Computed values

With PW91, we obtain for Ni3Ga (Pm-3m) a near-Fermi-level density of states (DOS, window half-width ≈ 0.2 eV) of 0.861 states/eV per atom, an average v_F of 2.482 10⁵ m/s, a DOS spin polarization near E_F of -48.04 % and a highest spin moment of any atom of 0.275 Bohr magnetons.
With DFT (r2SCAN), we obtain for an atomically thin sheet of ordered ZrSSe0.5Te0.5 (cell parameters taken from Mo2S2SeTe) a near-Fermi-level density of states (DOS, window half-width ≈ 0.2 eV) of 0.709 states/eV per atom.
Calculations on Ca2Ag3Ga3 (Pm) with DFT (PBE) yield a near-Fermi-level density of states (DOS, window half-width ≈ 0.2 eV) of 0.471 states/eV per atom.
Calculations on TaNbVN3 (P3m1) (+3% uniaxial strain along [0001]) with DFT (LDA) (remark: doubtful) yield a near-Fermi-level density of states (DOS, window half-width ≈ 0.2 eV) of 0.095 states/eV per atom.
Calculations on rhombohedral SrAg4AsBi (R3m) with DFT (PBEsol) yield a near-Fermi-level density of states (DOS, window half-width ≈ 0.2 eV) of 0.181 states/eV per atom.
Calculations on CdSiH3F3 (Pmmm) with DFT (PBEsol) yield a near-Fermi-level density of states (DOS, window half-width ≈ 0.2 eV) of 0.090 states/eV per atom.
Calculations on orthorhombic NiCu (Pmmn) (+0.75% equibiaxial strain in (001)) with DFT (PBE) yield a near-Fermi-level density of states (DOS, window half-width ≈ 0.2 eV) of 0.972 states/eV per atom, an average v_F of 2.332 10⁵ m/s, a DOS spin polarization near E_F of -46.34 % and a highest spin moment of any atom of 0.305 Bohr magnetons.
With DFT (PBE), we obtain for hexagonal Sc2GaP3 (P-6m2) a near-Fermi-level density of states (DOS, window half-width ≈ 0.2 eV) of 0.234 states/eV per atom.